Crystal; Space group; Method; Remark; Result
C11H11Cl4N3OPd; P-1; HSE06; -; "calculated least direct gap 2.85 eV; calculated band gap with spin-orbit coupling 2.74 eV"
C12H8FeN2; P21/m, No. 11; r²SCAN+rVV10; -; bulk modulus 13 GPa
Li4BiCuO6; C2, No. 5; r²SCAN shifted to the HSE06 gap; -; "refractive index at long wavelengths 2.15; electronic permittivity 4.64; refractive index at 589 nm 2.30; birefringence at long wavelengths 0.091; birefringence at 589 nm 0.108; Abbe number 8.8"
CaCu2In; Pnma; r²SCAN; -; "absorption of a small sphere in water (400 to 700 nm) 22 μm²/μm³; absorption of a small sphere in water (700 to 1350 nm) 3.8 μm²/μm³"
Sc2CrVO6; R3, No. 146; r²SCAN+U; -; formation energy -3.16 eV/atom
C8H9N3O2; P-1, No. 2; r²SCAN+rVV10 shifted to the HSE06 gap; -; "refractive index at long wavelengths 1.78; electronic permittivity 3.18; refractive index at 589 nm 1.83; birefringence at long wavelengths 0.465; birefringence at 589 nm 0.529; Abbe number 21"
Pt(IO3)4; P-1, No. 2; HSE06; -; "calculated least direct gap 3.49 eV; calculated band gap with spin-orbit coupling 3.33 eV; calculated least direct gap with spin-orbit coupling 3.44 eV"
CsNaWS4; P21/m; r²SCAN+rVV10; -; electron effective mass 1.30 m_e
YRhGa3Ge; I4mm; r²SCAN; metallic, and in good metals electrons carry most of the heat; "bulk over shear modulus 2.16; longitudinal sound speed 4.67 km/s; transverse sound speed 2.50 km/s; mean sound speed 2.79 km/s; Debye temperature 315 K; minimum lattice thermal conductivity 0.77 W/(m K)"
Ti5Co4Au; P4/mmm, No. 123; r²SCAN; -; "reflectance (450 nm) 52 %; reflectance (550 nm) 46 %; reflectance (633 nm) 45 %; reflectance (650 nm) 46 %"
La4Ge2Sb; I-42d, No. 122; r²SCAN; -; "nearest neighbours (La–Ge) 3.06 Å; nearest neighbours (La–Sb) 3.22 Å"
Y12Ni5Zn; Immm, No. 71; r²SCAN; -; volume 24.4 Å³/atom
LaScAg; P4/nmm, No. 129; r²SCAN; -; "shear modulus 17.1 GPa; Young's modulus 46.5 GPa; Poisson ratio 0.36; density 5.94 g/cm³; hydrostatic bulk modulus 55.5 GPa; universal anisotropy index 0.69"
Hf4MoS; C2/m; r²SCAN; -; "permittivity at 633 nm (ε1) 7.5; permittivity at 633 nm (ε2) 24"
CaHf15O31; P1, No. 1; r²SCAN shifted to the HSE06 gap; -; "refractive index at 589 nm (at 36° from b) 2.04; refractive index at 589 nm (at 40° from c) 2.09; refractive index at 589 nm (at 51° from c) 2.10"
pyrochlore Gd2Sn2O7; -; r²SCAN; -; "electrons per atom (filled shells, Sn 5p) 0.9; band centre from the valence band top (filled shells, Sn 5p) -3.53 eV; electrons per atom (filled shells, O 2p) 5.0; band centre from the valence band top (filled shells, O 2p) -2.01 eV"